According to B2GP-PLYP-D3(BJ)//ωB97X-D3(BJ), O⁺ fragment ion production via e⁻ + POCl2 → PCl2 + O⁺ + 2e⁻ in the gas phase (remark: not checked against measurements) has a thermochemical threshold energy at 0 K of 18.43 eV.
According to PBE0-D3(BJ)//ωB97X-D3(BJ), the gas-phase dissociative ionization e⁻ + Si(CH2SiMe3)Cl3 → SiCl3⁺ + CH2SiMe3 + 2 e⁻ (remark: not checked against measurements) has a thermochemical threshold energy at 0 K of 11.88 eV.